Computed values

crystal, symmetry, method, result
Cl₄KMgRb, No. 62, DFT (r2SCAN), crystal density 1.92 g/cm3; decomposition energy (negative if stable) 36 meV per atom; atomization energy per atom 3.42 eV per atom
Ag₄In₄LaZn₄, No. 140, DFT (r2SCAN), crystal density 8.21 g/cm3; atomization energy per atom 2.56 eV per atom; DOS at the Fermi level 0.26 per eV per atom
Rb₃S₄ScSe₂Y₂, No. 164, DFT (r2SCAN), crystal density 3.85 g/cm3; decomposition energy (negative if stable) 6 meV per atom; atomization energy per atom 4.67 eV per atom
Li2Ti6Zn, I4/mmm, r²SCAN+rVV10, crystal density 3.95 g/cm3; decomposition energy (negative if stable) 142 meV per atom; atomization energy per atom 3.73 eV per atom; DOS at the Fermi level 0.73 per eV per atom
O₁₀Sr₄Ta₃, No. 139, DFT (r2SCAN), crystal density 7.51 g/cm3; decomposition energy (negative if stable) 77 meV per atom; atomization energy per atom 6.60 eV per atom; DOS at the Fermi level 0.23 per eV per atom
ZnZr₃, No. 221, r²SCAN+rVV10, crystal density 6.95 g/cm3; decomposition energy (negative if stable) 34 meV per atom; atomization energy per atom 5.03 eV per atom; DOS at the Fermi level 0.72 per eV per atom
AsHLaPSi, No. 29, DFT (r2SCAN), crystal density 4.62 g/cm3; decomposition energy (negative if stable) 21 meV per atom; atomization energy per atom 4.23 eV per atom
MoU₅, No. 183, r²SCAN+rVV10, crystal density 18.64 g/cm3; atomization energy per atom 5.83 eV per atom; DOS at the Fermi level 1.248 per eV per atom
B₃HN₂O, No. 8, r²SCAN+rVV10, crystal density 1.92 g/cm3; decomposition energy (negative if stable) 65 meV per atom; atomization energy per atom 6.18 eV per atom
Ba₈CuGa₂N₈Zn, No. 47, optB86b-vdW, crystal density 5.57 g/cm3; decomposition energy (negative if stable) 48 meV per atom; DOS at the Fermi level 0.30 per eV per atom
HPd₆Pm, No. 148, DFT (r2SCAN), crystal density 10.93 g/cm3; decomposition energy (negative if stable) 34 meV per atom; DOS at the Fermi level 0.30 per eV per atom
Ga₄SSe₃, No. 194, r²SCAN+rVV10, crystal density 4.77 g/cm3; decomposition energy (negative if stable) 4 meV per atom; atomization energy per atom 3.61 eV per atom
Al₅Cu, No. 63, r²SCAN+rVV10, crystal density 3.67 g/cm3; decomposition energy (negative if stable) 80 meV per atom; atomization energy per atom 3.83 eV per atom; DOS at the Fermi level 0.33 per eV per atom
Cu₂Hf₄Pt₄SbScSn₅Sr, No. 156, DFT (r2SCAN), crystal density 10.38 g/cm3; decomposition energy (negative if stable) 53 meV per atom; atomization energy per atom 5.39 eV per atom
Mg₂N₂V, No. 164, DFT (r2SCAN), crystal density 3.62 g/cm3; decomposition energy (negative if stable) 140 meV per atom; atomization energy per atom 4.41 eV per atom; DOS at the Fermi level 0.29 per eV per atom
BiLiO₃, No. 161, DFT (r2SCAN), crystal density 7.57 g/cm3; atomization energy per atom 3.78 eV per atom